DFT results

1. Cr4SnS8 in F-43m: PBEsol minimum optical phonon frequency ω_min at the Γ point (imaginary modes negative) 97.87 cm⁻¹
2. BaTiV2O8 in C2/m: PBEsol minimum optical phonon frequency ω_min at the Γ point (imaginary modes negative) 26.06 cm⁻¹